DFT results

Ba3ZnN2O in P4/mmm, (110) surface, 5.7 Å film
functional: r2SCAN
surface energy per unit area: 0.35 J m⁻²

OsBiSe in P2_1/c, (010) slab, 12.8-Å-thick slab
functional: r2SCAN
surface energy per unit area: 0.98 J m⁻²

CaZnAsH in R-3m, (11-20) slab, 10.2-Å-thick slab
functional: r2SCAN
surface energy per unit area: 0.73 J m⁻²

ZnGaNO in Pmc2_1, (010) slab, 5.6-Å-thick slab
functional: SevenNet-0 (machine-learned potential)
surface energy per unit area: 1.04 J m⁻²

Zr6CuAs2 in P-62m, (10-10) surface, 12.8 Å film
functional: HSE06
remark: doubtful: it includes the strain energy of another functional's geometry
surface energy per unit area: 1.74 J m⁻²

SrPtIn4 in Cmcm, (110) slab, 13.2-Å-thick slab
functional: r2SCAN
surface energy per unit area: 0.82 J m⁻²

FeCo6Pd in P3m1, (11-20) surface, 6.3 Å film
functional: r2SCAN
surface energy per unit area: 2.13 J m⁻²

Pb5Sn2Se7 in C2/m, (010) slab, 13.4-Å-thick slab
functional: MACE-MPA-0 (machine-learned potential)
surface energy per unit area: 0.17 J m⁻²

YbNi2Ge2 in I4/mmm, (100) slab, 4.0-Å-thick slab
functional: HSE06
remark: doubtful: it includes the strain energy of another functional's geometry
surface energy per unit area: 1.21 J m⁻²

Ti5In4Al in P4/mmm, (101) slab, 8.7-Å-thick slab
functional: r2SCAN+rVV10
remark: doubtful: it includes the strain energy of another functional's geometry
surface energy per unit area: 1.89 J m⁻²

TiMn2Pt3 in Cmmm, (010) slab, 5.9-Å-thick slab
functional: r2SCAN+SOC
remark: not the ground state; doubtful: it includes the strain energy of another functional's geometry
surface energy per unit area: 2.00 J m⁻²

Ir8Co in I4/mmm, (110) slab, 11.4-Å-thick slab
functional: r2SCAN+rVV10
remark: doubtful: it includes the strain energy of another functional's geometry
surface energy per unit area: 3.52 J m⁻²